DFT results

a CuInP2S6-type monolayer of CuInP2S6, at +1% biaxial strain, relaxed from a polar start, dipole pointing up by r2SCAN meta-GGA (remark: the same calculation in r2SCAN+rVV10 missed its lab check) -> height of the mobile cation above the layer's middle 1.384 Å